Crystal	Symmetry	Case	Theory	Remark	Result
surface-bound CCHCHC on silicon-terminated C54-TiSi2(111)	-	-	rev-vdW-DF2	the surface itself rearranges	net adsorbate charge (Bader partitioning of the electron density) -3.31 e; adsorption-induced work function change at a coverage of one adsorbate per 1.36 nm² -0.16 eV; maximum harmonic vibrational wavenumber of the adsorbate 3055 cm^-1
HZO (HfZrO4)	#2	point defect W_Hf, chemically ordered alloy	HSE06	-	ZPL (h⁺ capture at q = +1) 2.90 eV; relaxation energy for hole capture in charge state +1 0.86 eV; mean energy of the phonons coupled to hole capture by a centre of charge +1 80 meV; lower limit of the Huang-Rhys parameter for hole capture at q = +1 10.8; classical activation barrier to radiationless hole capture at a centre of charge +1 1.21 eV; emission peak energy for radiative hole capture in charge state +1 2.04 eV
amorphous InGaZnO4 generated with a cooling rate of 270 K/ps	-	O atom (bonded to 3 In and 1 Zn at 2.00 to 2.22 Å), no defects, quench #6	HSE06 on r²SCAN geometries	such values missed their lab check; a learned potential made the glass; the sign means little, as η is near 1	¹⁷O quadrupole coupling C_Q (eQV_zz/h) -2.09 MHz
oxygen vacancy in amorphous In–Ga–O (In:Ga = 1:2)	-	simulation cell of 180 atoms, sample ID 2	HISS + transition-state theory with r²SCAN prefactors	a learned potential made the glass; not checked against measurements; corrected for the glass's own relaxation	base-10 logarithm of the defect diffusivity in cm²/s at 100 °C, Fermi energy at the conduction band edge, with trapping at charge 0 -35.7; base-10 logarithm of the defect diffusivity in cm²/s at 200 °C, Fermi energy at the conduction band edge, with trapping at charge 0 -28.4; base-10 logarithm of the defect diffusivity in cm²/s at 300 °C, Fermi energy at the conduction band edge, with trapping at charge 0 -23.6; base-10 logarithm of the defect diffusivity in cm²/s at 400 °C, Fermi energy at the conduction band edge, with trapping at charge 0 -20.2
wurtzite GaN	P63mc	Li on Ga's site next to Si on Ga's site, charge -1, Cs symmetry, local vibrational mode: the 2nd highest of 5 found about its light atoms, mainly a stretch of N-Si	HSE06 at r²SCAN's lattice	further local modes may be missing; may lie within the host's longitudinal optical band	harmonic vibrational frequency 769 cm^-1
beta-gallium oxide	-	point defect Al_Ga, charge 0, on the Ga site with 6 O at 1.94 to 2.07 Å, atom: O with 2 Ga at 1.84 to 1.95 Å and 1 Al at 1.88 Å, 1.9 Å from the defect	r²SCAN ΔSCF	such values missed their lab check	O 1s core-level shift relative to the same site in the perfect crystal 0.00 eV; O 1s core-level shift with respect to the site-averaged pristine bulk value -0.23 eV; initial-state component of the oxygen 1s XPS chemical shift, referenced to the same crystallographic site in the defect-free host -0.17 eV; final-state term of the O 1s CLS (referenced to the equivalent site in the defect-free bulk) 0.17 eV
Cl_Ni in the outermost plane of δ-Ni2Si(100) (Ni termination)	-	b < a < c setting, Cl relaxes off-site	RPBE on rescaled rev-vdW-DF2 geometries	the same calculation in rev-vdW-DF2 missed its lab check on pure metals; the clean slab may be magnetic; metastable, as the impurity lies lower away from the site	substitution energy with Cl referenced to HCl(g) − ½ H2(g) and Ni to ferromagnetic bulk Ni -0.10 eV
Si3N4 on the polar faces of Al0.25Ga0.75N	-	Si atom (bonded to 1 H at 1.47 Å and 3 N at 1.69 to 1.74 Å; 5.1 Å into the amorphous Si3N4 from the interface at the N face (000-1) of Al0.25Ga0.75N) in a stack	HSE06 ΔSCF	atoms' shifts narrowly missed their lab check; one small model of the interface; the frozen core made Si's shifts 12% too large in test molecules	Si 2p core-level shift with respect to the mean binding energy in the a-Si3N4 interior -0.69 eV
amorphous gallium zinc oxide with an atomic Ga:Zn ratio of 5:1	-	O atom (bonded to 4 Ga; 3.27 Å from the defect) at an O vacancy (charge +2; the missing O was bonded to 2 Ga and 1 Zn; nearest metals Ga at 2.0 Å, Zn at 2.4 Å, Ga at 2.9 Å, Ga at 3.0 Å and Ga at 3.1 Å)	r2SCAN	not checked against measurements; a learned potential made the glass; includes a lasting rearrangement of the glass; without the cell's charged background, about 0.2 eV higher per unit of positive charge; with the core hole its sign may differ	initial-state O 1s core-level shift (CLS) from the mean O binding energy in the defect-free film -0.14 eV; O 1s binding energy shift without final-state effects, relative to the same atom in the absence of the defect -0.01 eV
α-Al2O3	R-3c	P on O's site, net spin 1 μB at charge +2 and 0 μB at charge +1, in a metastable form at charge +1	r2SCAN	one charge is never the lowest (negative U); this method missed its lab check	(2+/+) CTL above the VBM 2.05 eV; (2+/+) CTL below the CBM 5.10 eV
otherwise Br-covered Si(001)-2×1	-	reaction B2H6(g) → BH3* + BH3(g) (dissociative adsorption) at the two atoms of one dimer (bare Si and bare Si), 2.36 nm² cell	rev-vdW-DF2//r²SCAN+rVV10	r2SCAN+rVV10 missed its lab check on barriers; the saddle covers only part of the step	activation energy from the adsorbed state 0.25 eV; transition state energy with respect to the isolated reactants -0.19 eV; energetic span δE, max(Ej − Ei) with state j after state i, desorption included 0.49 eV
N vacancy at the 180° domain wall on (10-10) in wurtzite AlN	-	zigzag IDB*, defect charge +3 e, 1 defect/185 Å² of domain wall, wall constrained to stay flat while moving	PBEsol on r²SCAN+rVV10 geometries	not checked against measurements; the path didn't fully converge; uncorrected for its images' field, which can attract the wall	ΔE‡ of the domain-wall step through the defect, easier direction 3.859 eV; activation energy for the domain wall to step through the defect (harder direction) 4.796 eV; overall activation energy for the domain wall to cross the defect, easier direction 6.098 eV; overall energy barrier for the domain wall to pass the defect, harder direction 6.102 eV
α-quartz silica	-	migration of the Pt interstitial, path: the lowest for long-range travel along one line, charge 0	r2SCAN	a rival form or path lies close; not checked against measurements	pressure derivative of the migration barrier, dE_m/dP 0.6 Å3; strain derivative of the migration barrier for biaxial strain in the (001) plane (tensile positive) -17 meV/%; smallest signed change in migration barrier per unit tensile strain over all orientations, uniaxial stress along [100] -23 meV/%; maximum strain derivative of the migration barrier over orientations, uniaxial stress along [100] (tensile strain positive) 6 meV/%
amorphous indium gallium oxide with an atomic In:Ga ratio of 1:5	-	O atom (bonded to 3 Ga; 2.71 Å from the defect) at interstitial H (charge -1; as a hydroxyl; nearest metals Ga at 2.4 Å, Ga at 2.4 Å, In at 2.5 Å, In at 2.6 Å and Ga at 3.0 Å)	LAK on r²SCAN geometries	such values missed their lab check; a learned potential made the glass; metals trap two of the electrons, and in HSE06 such forms are almost never as stable as charge +1	¹⁷O quadrupole coupling C_Q (eQV_zz/h) 5.12 MHz
reaction of adsorbed Al(C2H5) with adsorbed H to give adsorbed Al and adsorbed C2H6 on the Al/Rh-terminated (110) surface of RhAl	-	-	rev-vdW-DF2	this method puts whole depositions too far uphill	reaction energy with each species adsorbed separately 0.57 eV
iPrOH adsorbed on bare Rh(111)	-	1.01 intact molecules per nm²	rev-vdW-DF2	the same calculation in r2SCAN+rVV10 missed its lab check	adsorption energy, negative when adsorption is favourable -0.83 eV
As substituting for Si at the coincidence interface of tetragonal MoSi2(110) with Ti-terminated TiN(111)	-	one solute atom per 0.71 nm², matched at 4:9 surface cells, rotated by 0.1°, TiN strained by 0.9% and 0.6%	r2SCAN	not checked against measurements; an idealized interface, with no sites tried inside the TiN; the conductor would break within itself first	surface segregation energy from a substitutional site in bulk MoSi2 to the TiN fracture surface (negative if favorable) -2.11 eV
the reaction RuF5* + SiI3* → RuF4* + SiFI3* on Ru/Si-terminated CsCl-type RuSi(110)	-	-	RPBE//rev-vdW-DF2	this method puts whole depositions too far uphill	reaction energy with each species adsorbed separately 0.58 eV
silicon nitride (Si3N4)	-	Si primary knock-on atom (PKA), β-Si3N4 prototype, PKA CN = 4 (N), N = 182 atoms, T = 0 K, v0 at ≈3° to [-1010] and 55° to a PKA→neighbor bond, impact parameter b = 0.9 Å for N 3.2 Å downrange, E_PKA = 74 eV, single run	r²SCAN molecular dynamics	-	PKA displacement at t = 413.92 fs 5.30 Å
reaction MoH(NH3)Cp2* → MoH(NH2)Cp2* + H* on Mo/N-terminated β-Mo2N(001)	-	-	RPBE//rev-vdW-DF2	this method puts whole depositions too far uphill	reaction energy with each species adsorbed separately -1.01 eV
amorphous multicomponent oxide with In, Ga and Zn cations in a mole ratio of 2:1:1	-	O atom (bonded to 1 In, 2 Ga and 1 Zn at 1.88 to 2.56 Å), no defects, quench #4	r²SCAN with semicore states	such values missed their lab check; a learned potential made the glass	¹⁷O quadrupole coupling C_Q (eQV_zz/h) -2.77 MHz
Cl on S's site in free-standing monolayer MoS2 (2H) under 2% biaxial compression	-	-	rev-vdW-DF2	-	stable charge state at midgap Fermi level 1 e
B1-phase GaN with Zn occupying 8.33% and Ta occupying 4.17% of cation sites	-	zero external stress, random alloy modelled by one Ga42Zn4Ta2N48 SQS	PBEsol	the same calculation in HSE06 missed its lab check	calculated band-gap energy (counting any defect levels) 0.59 eV
amorphous multicomponent oxide with In, Ga and Zn cations in a mole ratio of 1:2:1	-	Ga atom (bonded to 4 O; 3.27 Å from the defect) at interstitial H (charge -1; as H on metal; nearest metals Zn at 1.6 Å, In at 1.9 Å, Ga at 2.8 Å, In at 2.9 Å and In at 2.9 Å)	HSE06 on r²SCAN geometries	such values missed their lab check; a learned potential made the glass; usually not the lowest form at this charge; the sign means little, as η is near 1	⁷¹Ga QCC (C_Q) -15.2 MHz